Simulation summary

DFT (r2SCAN) gives 197Au Mössbauer spectroscopy of Rh₆AuZn₅ in Immm, No. 71 an Au quadrupole splitting of -0.53 mm/s, a V_zz(Au) of -5.00 ×10²¹ V/m² and an EFG asymmetry parameter η at the Au site of 0.17.
DFT (r2SCAN) gives Ca8AgZn2 in C2/m a volume of 32.1 Å³ per atom.
DFT (r2SCAN) gives 189Os Mössbauer spectroscopy of Sr₃Os₂O₁₀ in C2/m, No. 12 a quadrupole coupling eQV_zz at the Os site of 12.89 mm/s, a V_zz(Os) of 18.1 ×10²¹ V/m² and an EFG asymmetry parameter η at the Os site of 0.68.
r2SCAN+rVV10 with HSE06 band edges predicts that orthorhombic BaAu₂P₄(001) contacted by orthorhombic NbB(001) (remark: this method failed a lab check: a barrier's change between two metals on one substrate) has a barrier height Φ_Bn of 0.44 eV and a barrier height Φ_Bp of 0.31 eV.